Simulation summary

Crystal & Case & Theory & Remark & Effective correlation energy U [eV] \\
\hline
oxygen interstitial (O_i) in a-In-Ga-Zn-O with In:Ga:Zn = 2:3:1 & at a site where it rests at charge 0 as a peroxide ion, with O bonded to In at 2.16 Å, In at 2.26 Å, and O bonded to In at 2.16 Å, In at 2.24 Å & DFT-r2SCAN & a learned potential made the glass; not checked against measurements, and a related check on crystals missed; a single hole may be bound too weakly; one site in one model & 0.14 \\